Compound	Symmetry	Case	experimental value	Method	Result
C₃Se₂Cl₄	P2₁/m	-	-	r²SCAN+rVV10	density 2.93 g/cm³; energy above competing phases 258 meV/atom; cohesive energy 3.79 eV/atom
Zr6Co2Cu	I4/mcm	-	-	DFT (PBE)	density 7.25 g/cm³; energy above competing phases 8 meV/atom; cohesive energy 5.86 eV/atom; states at Fermi level 1.03 per eV per atom
Na2Cu(OH)4	P21/c	-	-	DFT (r2SCAN)	formation energy -1.21 eV per atom
AgCr₂Te₄	Fd3̄m	-	-	DFT (PBE)	density 6.31 g/cm³; energy above competing phases -28 meV/atom; cohesive energy 3.11 eV/atom; states at Fermi level 0.42 per eV per atom
Li₁₄Ba₂Pt₃	R32	spin-paired calculation	-	DFT (r2SCAN)	formation energy -0.26 eV per atom
Cs5LiSb2	P63/mmc	-	-	DFT (PBE)	density 3.62 g/cm³; energy above competing phases 0 meV/atom; cohesive energy 1.74 eV/atom
U4SeS	P-6m2	-	-	DFT (r2SCAN)	magnetic moment 0.00 μB per atom
Cs₂BaSnI₆	P4/mmm	-	-	HSEsol	formation energy -1.38 eV per atom
LaSn₂	I4₁/amd	-	-	DFT (PBE)	density 7.07 g/cm³; energy above competing phases 13 meV/atom; cohesive energy 4.19 eV/atom; states at Fermi level 0.60 per eV per atom
Cu₂PtCl₆	C2/m	-	-	hybrid DFT (HSE06)	calculated least direct gap 1.37 eV
Zr₃Ni₂CuAl₃	P6̄2m	-	-	DFT (r2SCAN)	bulk modulus 142 GPa
Rb₂Ba₂Sr₂W₂O₁₁	C2	-	-	DFT (r2SCAN)	volume 16.3 Å³ per atom
Na₂₃Tb₃Mn₁₀O₃₆	P1	-	-	r²SCAN+U	density 4.52 g/cm³; energy above competing phases 43 meV/atom
GePH₄Cl₃	R3m	-	-	r²SCAN+D4	formation energy -0.53 eV per atom
chalcopyrite BeCN₂	I4̄2d	-	-	DFT (r2SCAN)	magnetic moment 0.00 μB per atom
kutnohorite CaMn(CO₃)₂	-	start: r²SCAN	-	DFT (r²SCAN)	band gap of the r2SCAN run from which G0W0 starts 3.63 eV
BaAg₂SnTe₄	I222	-	-	HSEsol	volume 33.2 Å³ per atom
LaIr₂B₂	I4/mmm	-	-	DFT (r2SCAN)	volume 15.6 Å³ per atom
BiIrS	P213	-	-	vdW-DF3-opt2	formation energy -0.28 eV per atom
AgAs₂O₆	C2/m	-	-	DFT (r2SCAN)	calculated least direct gap 0.67 eV
tetragonal thallium indium diselenide	I4/mcm	-	band gap = 1.2 eV (indirect)	hybrid DFT (HSE06)	calculated band gap 1.10 eV
NaCuFeF₆	C2/c	-	-	DFT (PBE)	formation energy -2.06 eV per atom
Li2Ba2ZnAs4	Ibam	-	-	r²SCAN+rVV10	volume 23.5 Å³ per atom
MoNiSi	Pnma	-	-	DFT (r2SCAN)	density 8.06 g/cm³; energy above competing phases -30 meV/atom; cohesive energy 5.47 eV/atom; states at Fermi level 0.55 per eV per atom